Relaxed structures from a DFT study of the reaction O-H* + SiH2Cl2 → O-SiH2Cl* + HCl (first ligand exchange) on hydroxylated wurtzite ZnO(10-10), with 3.0 terminal OH, 3.0 bridging OH and 3.0 H2O per nm²

They can include metastable forms and reference structures, such as a clean host or a free molecule. Learned potentials proposed many of the starting structures, and made any amorphous part.

A slab (ClH33O80SiZn64), relaxed in r2SCAN+rVV10 with the first 88 atoms held:
179
Lattice="12.9027 0 0 0 10.3924 0 0 0 30" pbc="T T F"
H 1.854 4.167 6.003
H 8.318 4.17 6.008
H 1.847 9.373 6
H 8.319 9.37 6.009
H 6.069 4.037 6.57
H 12.515 4.037 6.569
H 6.075 9.238 6.571
H 12.516 9.236 6.568
O 1.286 4.004 6.761
O 5.088 4.026 6.765
O 7.744 4.007 6.762
O 11.533 4.026 6.764
O 1.282 9.206 6.76
O 5.092 9.226 6.764
O 7.748 9.205 6.763
O 11.533 9.224 6.76
H 4.942 3.122 7.176
H 11.389 3.121 7.174
H 4.946 8.321 7.171
H 11.388 8.32 7.169
H 1.544 2.453 7.562
H 7.999 2.456 7.565
H 1.546 7.647 7.561
H 8.002 7.651 7.565
O 4.84 1.925 8.349
O 11.291 1.925 8.347
Zn 1.596 5.087 8.326
Zn 8.048 5.091 8.327
O 4.842 7.121 8.347
O 11.292 7.121 8.347
Zn 1.596 10.286 8.326
Zn 8.048 10.287 8.33
Zn 4.858 0.016 8.388
Zn 11.308 0.016 8.384
O 1.598 1.9 8.387
O 8.049 1.902 8.39
Zn 4.858 5.212 8.388
Zn 11.308 5.212 8.388
O 1.599 7.095 8.386
O 8.051 7.097 8.39
Zn 3.285 2.573 9.286
Zn 6.37 2.577 9.334
Zn 9.738 2.574 9.288
Zn 12.822 2.575 9.333
O 3.223 4.545 9.29
O 9.675 4.546 9.292
Zn 3.287 7.769 9.285
Zn 6.372 7.772 9.333
Zn 9.739 7.77 9.288
Zn 12.823 7.772 9.332
O 3.223 9.742 9.289
O 9.676 9.742 9.292
O 0.008 4.541 9.365
O 6.46 4.542 9.366
O 0.007 9.737 9.365
O 6.46 9.737 9.367
O 3.217 1.942 11.145
O 9.669 1.943 11.146
O 3.217 7.139 11.144
O 9.669 7.139 11.147
O 0 1.941 11.18
O 6.451 1.942 11.182
Zn 0.002 5.164 11.217
Zn 3.221 5.161 11.169
Zn 6.453 5.164 11.218
Zn 9.673 5.161 11.171
O 0 7.138 11.18
O 6.451 7.138 11.181
Zn 0.001 10.359 11.217
Zn 3.221 10.357 11.169
Zn 6.452 10.36 11.218
Zn 9.673 10.357 11.171
Zn 1.617 2.58 12.08
Zn 4.825 2.576 12.082
Zn 8.068 2.58 12.08
Zn 11.278 2.576 12.082
O 1.624 4.546 12.136
O 4.824 4.545 12.131
O 8.075 4.546 12.136
O 11.277 4.545 12.132
Zn 1.617 7.776 12.079
Zn 4.826 7.771 12.081
Zn 8.068 7.777 12.08
Zn 11.279 7.772 12.082
O 1.624 9.742 12.136
O 4.824 9.74 12.131
O 8.075 9.743 12.136
O 11.276 9.74 12.132
O 1.598 1.962 13.952
O 4.841 1.961 13.956
O 8.048 1.964 13.951
O 11.294 1.959 13.956
Zn 1.605 5.194 13.988
Zn 4.839 5.185 13.983
Zn 8.059 5.191 13.988
Zn 11.292 5.183 13.985
O 1.595 7.162 13.956
O 4.84 7.157 13.957
O 8.053 7.159 13.951
O 11.297 7.154 13.958
Zn 1.607 10.384 13.99
Zn 4.842 10.381 13.982
Zn 8.059 10.388 13.987
Zn 11.293 10.378 13.985
Zn 3.216 2.587 14.872
Zn 6.449 2.58 14.915
Zn 9.668 2.582 14.876
Zn 12.899 2.578 14.916
O 0.004 4.557 14.931
O 3.218 4.561 14.906
O 6.451 4.558 14.924
O 9.672 4.555 14.901
Zn 3.216 7.782 14.877
Zn 6.452 7.78 14.907
Zn 9.672 7.777 14.883
Zn 12.896 7.774 14.927
O 9.671 9.749 14.896
O 0.003 9.751 14.928
O 3.224 9.754 14.902
O 6.453 9.757 14.926
Zn 3.31 0.011 16.744
O 3.214 1.975 16.723
O 9.655 1.955 16.72
Zn 3.3 5.19 16.749
Zn 9.746 5.191 16.747
O 3.21 7.153 16.73
O 9.668 7.155 16.729
Zn 9.744 10.382 16.743
O 6.445 1.97 16.793
O 12.896 1.96 16.791
Zn 6.387 5.186 16.781
Zn 12.82 5.186 16.787
O 6.451 7.158 16.781
O 12.897 7.155 16.811
Zn 6.388 10.391 16.785
Zn 12.832 10.376 16.791
Zn 4.818 2.636 17.707
Zn 11.26 2.614 17.702
O 1.616 4.515 17.703
O 4.833 4.549 17.737
O 8.067 4.512 17.691
O 11.277 4.522 17.724
Zn 1.623 7.718 17.743
Zn 4.827 7.839 17.678
Zn 11.267 7.827 17.746
O 1.635 9.719 17.664
O 4.837 9.743 17.729
O 8.067 9.708 17.692
O 11.275 9.732 17.717
Zn 1.615 2.489 17.761
Zn 8.073 2.507 17.764
Zn 8.074 7.702 17.757
H 1.649 5.008 18.548
H 8.11 5.074 18.513
H 1.675 10.241 18.508
H 8.12 10.264 18.515
H 11.185 0.526 18.918
H 4.74 0.552 18.923
H 4.751 5.726 18.872
H 11.141 5.693 18.892
O 1.957 1.433 19.325
O 8.378 1.417 19.322
O 11.037 1.432 19.322
O 4.591 1.456 19.327
O 4.63 6.634 19.299
O 8.345 6.605 19.318
O 10.997 6.594 19.311
O 1.88 6.757 19.417
H 10.056 1.441 19.519
H 3.605 1.464 19.521
H 10.017 6.614 19.512
H 3.667 6.668 19.514
H 1.368 1.527 20.078
H 7.812 1.577 20.081
H 7.772 6.772 20.071
Cl 0.151 8.932 20.628
Si 1.209 7.152 20.83
H 0.247 6.138 21.311
H 2.244 7.422 21.855

A slab (ClH33O80SiZn64), relaxed in r2SCAN+rVV10 with the first 88 atoms held:
179
Lattice="12.9027 0 0 0 10.3924 0 0 0 30" pbc="T T F"
H 1.854 4.167 6.003
H 8.318 4.17 6.008
H 1.847 9.373 6
H 8.319 9.37 6.009
H 6.069 4.037 6.57
H 12.515 4.037 6.569
H 6.075 9.238 6.571
H 12.516 9.236 6.568
O 1.286 4.004 6.761
O 5.088 4.026 6.765
O 7.744 4.007 6.762
O 11.533 4.026 6.764
O 1.282 9.206 6.76
O 5.092 9.226 6.764
O 7.748 9.205 6.763
O 11.533 9.224 6.76
H 4.942 3.122 7.176
H 11.389 3.121 7.174
H 4.946 8.321 7.171
H 11.388 8.32 7.169
H 1.544 2.453 7.562
H 7.999 2.456 7.565
H 1.546 7.647 7.561
H 8.002 7.651 7.565
O 4.84 1.925 8.349
O 11.291 1.925 8.347
Zn 1.596 5.087 8.326
Zn 8.048 5.091 8.327
O 4.842 7.121 8.347
O 11.292 7.121 8.347
Zn 1.596 10.286 8.326
Zn 8.048 10.287 8.33
Zn 4.858 0.016 8.388
Zn 11.308 0.016 8.384
O 1.598 1.9 8.387
O 8.049 1.902 8.39
Zn 4.858 5.212 8.388
Zn 11.308 5.212 8.388
O 1.599 7.095 8.386
O 8.051 7.097 8.39
Zn 3.285 2.573 9.286
Zn 6.37 2.577 9.334
Zn 9.738 2.574 9.288
Zn 12.822 2.575 9.333
O 3.223 4.545 9.29
O 9.675 4.546 9.292
Zn 3.287 7.769 9.285
Zn 6.372 7.772 9.333
Zn 9.739 7.77 9.288
Zn 12.823 7.772 9.332
O 3.223 9.742 9.289
O 9.676 9.742 9.292
O 0.008 4.541 9.365
O 6.46 4.542 9.366
O 0.007 9.737 9.365
O 6.46 9.737 9.367
O 3.217 1.942 11.145
O 9.669 1.943 11.146
O 3.217 7.139 11.144
O 9.669 7.139 11.147
O 0 1.941 11.18
O 6.451 1.942 11.182
Zn 0.002 5.164 11.217
Zn 3.221 5.161 11.169
Zn 6.453 5.164 11.218
Zn 9.673 5.161 11.171
O 0 7.138 11.18
O 6.451 7.138 11.181
Zn 0.001 10.359 11.217
Zn 3.221 10.357 11.169
Zn 6.452 10.36 11.218
Zn 9.673 10.357 11.171
Zn 1.617 2.58 12.08
Zn 4.825 2.576 12.082
Zn 8.068 2.58 12.08
Zn 11.278 2.576 12.082
O 1.624 4.546 12.136
O 4.824 4.545 12.131
O 8.075 4.546 12.136
O 11.277 4.545 12.132
Zn 1.617 7.776 12.079
Zn 4.826 7.771 12.081
Zn 8.068 7.777 12.08
Zn 11.279 7.772 12.082
O 1.624 9.742 12.136
O 4.824 9.74 12.131
O 8.075 9.743 12.136
O 11.276 9.74 12.132
O 1.597 1.963 13.952
O 4.842 1.96 13.956
O 8.048 1.963 13.952
O 11.292 1.96 13.956
Zn 1.606 5.193 13.988
Zn 4.84 5.182 13.985
Zn 8.058 5.189 13.989
Zn 11.29 5.181 13.985
O 1.598 7.162 13.954
O 4.847 7.154 13.954
O 8.052 7.158 13.952
O 11.292 7.153 13.955
Zn 1.607 10.386 13.99
Zn 4.843 10.38 13.983
Zn 8.061 10.386 13.989
Zn 11.291 10.38 13.985
Zn 3.216 2.583 14.873
Zn 6.448 2.579 14.918
Zn 9.666 2.581 14.879
Zn 12.898 2.579 14.914
O 0.004 4.557 14.929
O 3.218 4.557 14.906
O 6.451 4.557 14.928
O 9.671 4.554 14.904
Zn 3.223 7.784 14.866
Zn 6.453 7.776 14.915
Zn 9.67 7.777 14.883
Zn 12.894 7.779 14.91
O 0.001 9.755 14.928
O 3.223 9.754 14.903
O 6.455 9.754 14.926
O 9.673 9.75 14.903
Zn 3.308 0.01 16.747
O 3.207 1.974 16.724
O 9.656 1.954 16.724
O 3.227 7.146 16.714
O 9.668 7.154 16.729
O 6.443 1.968 16.795
O 12.892 1.967 16.79
Zn 3.301 5.183 16.75
Zn 6.385 5.183 16.788
Zn 9.745 5.19 16.751
Zn 12.819 5.187 16.784
O 6.452 7.155 16.789
O 12.895 7.156 16.787
Zn 6.39 10.387 16.785
Zn 9.752 10.381 16.751
Zn 12.833 10.384 16.79
Zn 4.813 2.624 17.716
Zn 11.258 2.622 17.705
O 1.613 4.526 17.712
O 4.83 4.538 17.739
O 8.068 4.51 17.695
O 11.279 4.531 17.731
Zn 1.635 7.713 17.692
Zn 4.826 7.838 17.694
Zn 11.271 7.824 17.726
O 1.627 9.722 17.673
O 4.837 9.739 17.722
O 8.071 9.706 17.693
O 11.284 9.731 17.731
Zn 1.61 2.499 17.762
Zn 8.07 2.505 17.767
Zn 8.075 7.702 17.764
H 8.116 5.07 18.517
H 1.685 10.255 18.511
H 8.121 10.264 18.517
H 1.629 5.013 18.56
H 4.732 0.537 18.936
H 11.185 0.535 18.924
H 4.726 5.708 18.868
H 11.167 5.713 18.908
O 1.94 1.43 19.317
O 4.579 1.443 19.331
O 8.377 1.412 19.323
O 11.032 1.441 19.325
O 4.624 6.618 19.297
O 8.37 6.607 19.321
O 11.021 6.616 19.322
O 1.805 6.814 19.405
H 3.594 1.446 19.525
H 10.051 1.447 19.52
H 10.039 6.63 19.517
H 3.676 6.674 19.548
H 1.381 1.541 20.09
H 7.809 1.569 20.082
H 7.801 6.77 20.079
H 0.106 8.509 20.33
Si 1.25 7.629 20.68
Cl 2.735 8.94 21.318
H 0.939 6.751 21.826
